| formula | space group | system | functional | remark | ²⁹Si isotropic hyperfine coupling constant [MHz] | anisotropic ²⁹Si hyperfine constant b (A∥ = a + 2b) [MHz] |
|---|---|---|---|---|---|---|
| 4H-carborundum | P6_3mc, No. 186 | nearest-neighbor Si_C–H_i pair, 4H polytype, charge 0, spin 1/2, on the hexagonal site of C, about Cs symmetry, nucleus: Si with 3 C at 1.87 Å and 1 Si at 2.15 Å, 2.5 Å from the atom with the most spin, mean of 2 alike | r²SCAN on HSE06 geometries | this charge is never the stable one; the isotropic part lacks core polarization | -30.5 | -2.90 |
| elemental silicon | - | Cr_i, charge +1, spin 5/2, about Td symmetry, nucleus: Si with 4 Si at 2.36 Å, 6.09 Å from the atom with the most spin, mean of 24 alike | PBEsol on HSE06 geometries | the isotropic part lacks core polarization | -0.98 | -0.16 |
| β-trisilicon tetranitride | - | nearest-neighbor H_i–H_i pair, charge -1, spin 1/2, about Cs symmetry, nucleus: Si with 4 N at 1.70 to 1.74 Å, 3.13 Å from the atom with the most spin | DD-PBE0 on HSE06 geometries | this charge is never the stable one; the isotropic part lacks core polarization | -114 | -6.46 |
| alpha-quartz silicon dioxide | - | nearest-neighbor V_Si–Li_i pair, charge -2, spin 1/2, about C1 symmetry, nucleus: Si with 4 O at 1.61 to 1.62 Å, 4.21 Å from the atom with the most spin | r²SCAN on HSE06 geometries | HSE06, which gave the structure, may spread the hole too far; the isotropic part lacks core polarization | -3.77 | -0.54 |
| sinoite (disilicon dinitride oxide) | - | V_Si, charge +1, spin 1/2, about C1 symmetry, nucleus: Si with 1 O at 1.62 Å and 3 N at 1.72 to 1.73 Å, 3.42 Å from the atom with the most spin | r²SCAN on HSE06 geometries | the state is in doubt; the isotropic part lacks core polarization | 9.26 | -0.27 |